First-principles data

formula	system	method	remark	result
non-crystalline In–Ga–Zn oxide with [In]:[Ga]:[Zn] = 1:2:1	O atom (bonded to 1 In, 2 Ga and 1 Zn; to 1 In, 1 Ga and 1 Zn without the defect; 2.39 Å from the defect) at interstitial H (charge -1; as H on metal; nearest metals Ga at 1.7 Å, Zn at 1.7 Å, Ga at 2.5 Å, Zn at 2.7 Å and Ga at 3.0 Å)	r2SCAN	such values missed their lab check; a learned potential made the glass; usually not the lowest form at this charge; includes a lasting rearrangement of the glass	¹⁷O quadrupole coupling C_Q (eQV_zz/h) -2.56 MHz; asymmetry parameter of the nuclear quadrupole interaction 0.31
amorphous oxide of Ga and Zn in the atomic ratio 1:1	O atom (bonded to 2 Ga and 2 Zn at 1.87 to 2.10 Å), defect-free quenched configuration #2	r²SCAN with semicore states	such values missed their lab check; a learned potential made the glass	¹⁷O quadrupole coupling C_Q (eQV_zz/h) 3.03 MHz
amorphous In-Zn oxide (In:Zn = 1:3)	O atom (bonded to 1 In and 3 Zn; 3.75 Å from the defect) at an O vacancy holding two H (charge +2; as one H on metal and a hydroxyl; the missing O was bonded to 1 In and 3 Zn; nearest metals Zn at 2.0 Å, Zn at 2.3 Å, Zn at 2.4 Å, In at 2.4 Å and Zn at 3.2 Å)	LAK on r²SCAN geometries	such values missed their lab check; a learned potential made the glass	¹⁷O quadrupole coupling C_Q (eQV_zz/h) 1.89 MHz
InGaZnO₄ (amorphous, low density, 5.24 g/cm³)	O atom (bonded to 1 In, 1 Ga and 1 Zn; to 2 In, 1 Ga and 1 Zn without the defect; 2.91 Å from the defect) at interstitial H (charge -1; as H on metal; nearest metals Ga at 1.6 Å, Ga at 2.5 Å, In at 2.7 Å, Ga at 3.2 Å and Ga at 3.8 Å)	LAK on r²SCAN geometries	such values missed their lab check; a learned potential made the glass; usually not the lowest form at this charge	¹⁷O quadrupole coupling C_Q (eQV_zz/h) -2.97 MHz
non-crystalline In–Ga–Zn oxide with [In]:[Ga]:[Zn] = 1:1:2	O atom (bonded to 3 In and 1 Zn at 2.07 to 2.24 Å), defect-free quenched configuration #5	r2SCAN	such values missed their lab check; a learned potential made the glass	¹⁷O quadrupole coupling C_Q (eQV_zz/h) -2.60 MHz; asymmetry parameter of the nuclear quadrupole interaction 0.67
non-crystalline In–Ga–Zn oxide with [In]:[Ga]:[Zn] = 3:1:1	O atom (bonded to 2 In and 1 Zn; 3.92 Å from the defect) at an O vacancy holding one H (charge -1; as H on metal; the missing O was bonded to 2 In and 1 Zn; nearest metals Ga at 1.1 Å, Zn at 1.8 Å, Zn at 2.0 Å, In at 3.3 Å and Zn at 3.4 Å)	HSE06 on r²SCAN geometries	such values missed their lab check; a learned potential made the glass; it may ionize in a larger cell; metals trap two of the electrons, and in HSE06 such forms are almost never as stable as charge +1	¹⁷O quadrupole coupling C_Q (eQV_zz/h) 5.10 MHz
amorphous oxide of In and Zn in the atomic ratio 1:5	O atom (bonded to 3 In and 2 Zn at 2.04 to 2.40 Å), defect-free quenched configuration #2	LAK on r²SCAN geometries	such values missed their lab check; a learned potential made the glass	¹⁷O quadrupole coupling C_Q (eQV_zz/h) 2.24 MHz
non-crystalline In–Ga–Zn oxide with [In]:[Ga]:[Zn] = 1:4:1	O atom (bonded to 1 In, 1 Ga and 1 Zn; 2.74 Å from the defect) at an O vacancy (charge +2; the missing O was bonded to 1 In and 2 Ga; nearest metals Ga at 2.6 Å, In at 2.7 Å, Ga at 3.1 Å, Ga at 3.3 Å and Zn at 3.4 Å)	r2SCAN	such values missed their lab check; a learned potential made the glass; includes a lasting rearrangement of the glass; the sign means little, as η is near 1	¹⁷O quadrupole coupling C_Q (eQV_zz/h) -4.44 MHz; asymmetry parameter of the nuclear quadrupole interaction 1
amorphous In-Ga-Zn oxide (In:Ga:Zn = 4:1:1)	O atom (bonded to 3 In at 2.06 to 2.19 Å), defect-free, quenched sample 4	HSE06 on r²SCAN geometries	such values missed their lab check; a learned potential made the glass	¹⁷O quadrupole coupling C_Q (eQV_zz/h) 5.22 MHz
non-crystalline In–Ga–Zn oxide with [In]:[Ga]:[Zn] = 3:1:2	O atom (bonded to 4 In at 2.08 to 2.23 Å), defect-free quenched configuration #2	HSE06 on r²SCAN geometries	such values missed their lab check; a learned potential made the glass	¹⁷O quadrupole coupling C_Q (eQV_zz/h) 1.15 MHz
non-crystalline In–Ga–Zn oxide with [In]:[Ga]:[Zn] = 3:2:1	O atom (bonded to 2 In and 1 Zn; 3.80 Å from the defect) at an O vacancy holding two H (charge +2; as one H on metal and a hydroxyl; the missing O was bonded to 2 In and 1 Zn; nearest metals In at 1.9 Å, Zn at 2.3 Å, In at 2.6 Å, Ga at 2.9 Å and Ga at 3.3 Å)	LAK on r²SCAN geometries	such values missed their lab check; a learned potential made the glass	¹⁷O quadrupole coupling C_Q (eQV_zz/h) 5.80 MHz
amorphous Ga₂O₃	O atom (bonded to 3 Ga at 1.84 to 1.92 Å) (the 3rd highest in coupling of 3 such), defect-free quenched configuration #4	r2SCAN	such values missed their lab check; a learned potential made the glass	¹⁷O quadrupole coupling C_Q (eQV_zz/h) 3.76 MHz; asymmetry parameter of the nuclear quadrupole interaction 0.18
non-crystalline In–Ga–Zn oxide with [In]:[Ga]:[Zn] = 2:1:1	O atom (bonded to 2 In and 1 Ga; 3.16 Å from the defect) at an O vacancy (charge 0; the missing O was bonded to 1 In, 1 Ga and 1 Zn; nearest metals Ga at 1.5 Å, In at 1.7 Å, Zn at 2.0 Å, Ga at 3.1 Å and Zn at 3.5 Å)	HSE06 on r²SCAN geometries	such values missed their lab check; a learned potential made the glass	¹⁷O quadrupole coupling C_Q (eQV_zz/h) 4.80 MHz
amorphous oxide of In and Ga in the atomic ratio 3:1	O atom (bonded to 3 In and 1 Ga; 2.70 Å from the defect) at an O vacancy holding one H (charge -1; as H on metal; the missing O was bonded to 3 In and 1 Ga; nearest metals Ga at 1.6 Å, In at 2.3 Å, In at 2.6 Å, In at 3.0 Å and In at 3.6 Å)	r2SCAN	such values missed their lab check; a learned potential made the glass; it may ionize in a larger cell; metals trap two of the electrons, and in HSE06 such forms are almost never as stable as charge +1	¹⁷O quadrupole coupling C_Q (eQV_zz/h) 3.24 MHz; asymmetry parameter of the nuclear quadrupole interaction 0.38
non-crystalline In–Ga–Zn oxide with [In]:[Ga]:[Zn] = 4:2:3	O atom (bonded to 2 In, 1 Ga and 1 Zn; 3.50 Å from the defect) at an O vacancy holding one H (charge -1; as H on metal; the missing O was bonded to 1 In, 1 Ga and 1 Zn; nearest metals Zn at 1.8 Å, In at 1.8 Å, In at 2.8 Å, In at 2.9 Å and Ga at 3.1 Å)	HSE06 on r²SCAN geometries	such values missed their lab check; a learned potential made the glass; metals trap two of the electrons, and in HSE06 such forms are almost never as stable as charge +1	¹⁷O quadrupole coupling C_Q (eQV_zz/h) 3.38 MHz
amorphous In₂O₃	O atom (bonded to 3 In; 3.97 Å from the defect) at interstitial H (charge -1; as a hydroxyl; nearest metals In at 2.3 Å, In at 2.6 Å, In at 2.7 Å, In at 2.8 Å and In at 3.0 Å)	HSE06 on r²SCAN geometries	such values missed their lab check; a learned potential made the glass; it may ionize in a larger cell; metals trap two of the electrons, and in HSE06 such forms are almost never as stable as charge +1; includes a lasting rearrangement of the glass	¹⁷O quadrupole coupling C_Q (eQV_zz/h) 4.72 MHz
non-crystalline In–Ga–Zn oxide with [In]:[Ga]:[Zn] = 1:1:4	O atom (bonded to 1 In and 3 Zn; 3.81 Å from the defect) at an O vacancy (charge 0; the missing O was bonded to 4 Zn; nearest metals Zn at 1.7 Å, Zn at 1.9 Å, Zn at 1.9 Å, Zn at 3.0 Å and In at 3.4 Å)	r2SCAN	such values missed their lab check; a learned potential made the glass	¹⁷O quadrupole coupling C_Q (eQV_zz/h) -2.91 MHz; asymmetry parameter of the nuclear quadrupole interaction 0.59
amorphous oxide of In and Ga in the atomic ratio 1:5	O atom (bonded to 1 In and 2 Ga; 3.36 Å from the defect) at interstitial H (charge -1; as H on metal; nearest metals Ga at 1.5 Å, Ga at 2.8 Å, Ga at 3.1 Å, Ga at 3.3 Å and In at 3.4 Å)	HSE06 on r²SCAN geometries	such values missed their lab check; a learned potential made the glass; usually not the lowest form at this charge	¹⁷O quadrupole coupling C_Q (eQV_zz/h) 5.82 MHz
amorphous In-Ga-Zn oxide (In:Ga:Zn = 5:1:3)	O atom (bonded to 2 In and 2 Zn; 3.82 Å from the defect) at an O vacancy (charge +2; the missing O was bonded to 1 Ga and 2 Zn; nearest metals Zn at 2.4 Å, Zn at 2.5 Å, Ga at 2.7 Å, In at 2.9 Å and Ga at 3.4 Å)	r2SCAN	such values missed their lab check; a learned potential made the glass; the sign means little, as η is near 1	¹⁷O quadrupole coupling C_Q (eQV_zz/h) -3.25 MHz; asymmetry parameter of the nuclear quadrupole interaction 0.95
amorphous In-Ga-Zn oxide (In:Ga:Zn = 1:3:6)	O atom (bonded to 2 In, 1 Ga and 1 Zn; 3.58 Å from the defect) at interstitial H (charge +1; as a hydroxyl; nearest metals Ga at 2.3 Å, Zn at 2.5 Å, In at 2.6 Å, In at 2.9 Å and Ga at 2.9 Å)	LAK on r²SCAN geometries	such values missed their lab check; a learned potential made the glass	¹⁷O quadrupole coupling C_Q (eQV_zz/h) -3.21 MHz
non-crystalline In–Ga–Zn oxide with [In]:[Ga]:[Zn] = 2:1:2	O atom (bonded to 1 In, 2 Ga and 1 Zn; 2.86 Å from the defect) at an O vacancy (charge 0; the missing O was bonded to 2 Ga and 1 Zn; nearest metals Ga at 1.4 Å, Ga at 1.7 Å, Zn at 2.0 Å, Zn at 3.0 Å and In at 3.2 Å)	r2SCAN	such values missed their lab check; a learned potential made the glass	¹⁷O quadrupole coupling C_Q (eQV_zz/h) 3.89 MHz; asymmetry parameter of the nuclear quadrupole interaction 0.29
non-crystalline In–Ga–Zn oxide with [In]:[Ga]:[Zn] = 5:1:6	O atom (bonded to 1 In and 3 Zn; 2.56 Å from the defect) at interstitial H (charge -1; as H on metal; nearest metals In at 1.9 Å, Zn at 1.9 Å, Zn at 3.0 Å, In at 3.1 Å and In at 3.3 Å)	LAK on r²SCAN geometries	such values missed their lab check; a learned potential made the glass; usually not the lowest form at this charge	¹⁷O quadrupole coupling C_Q (eQV_zz/h) -1.45 MHz
amorphous oxide of In and Zn in the atomic ratio 5:1	O atom (neighbours Zn at 2.06 Å (which has 5 O), In at 2.15 Å (5 O), In at 2.24 Å (6 O), In at 2.40 Å (5 O); 3.84 Å from the defect) at an O vacancy (charge 0; the missing O was bonded to 4 In; nearest metals In at 1.8 Å, In at 2.0 Å, In at 2.8 Å, In at 2.8 Å and In at 3.7 Å)	LAK on r²SCAN geometries	such values missed their lab check; a learned potential made the glass; the structure isn't a minimum in HSE06; it may ionize in a larger cell; includes a lasting rearrangement of the glass	¹⁷O quadrupole coupling C_Q (eQV_zz/h) -0.73 MHz; asymmetry parameter of the nuclear quadrupole interaction 0.71
non-crystalline In–Ga–Zn oxide with [In]:[Ga]:[Zn] = 2:1:3	O atom (bonded to 1 In, 1 Ga and 2 Zn; 3.70 Å from the defect) at interstitial H (charge -1; as H on metal; nearest metals Zn at 1.7 Å, In at 2.0 Å, Zn at 3.0 Å, In at 3.0 Å and Zn at 3.5 Å)	LAK on r²SCAN geometries	such values missed their lab check; a learned potential made the glass; usually not the lowest form at this charge	¹⁷O quadrupole coupling C_Q (eQV_zz/h) -2.49 MHz